Computed values

According to LDA on r²SCAN+rVV10 geometries, a free-standing (011) film of 4 cation layers cut from polar orthorhombic (Pca21) Hf0.5Zr0.5O2 (polar axis c, Hf and Zr in alternate planes, with 3 H2O taken up on each face and 1 × (H⁺ taken off on the positive face and H⁺ added on the negative face) per 37 Å² cell) (remark: not checked against measurements; sensitive to the arrangement of H) has a vacuum level difference between the polar faces (positive minus negative) of 0.74 eV.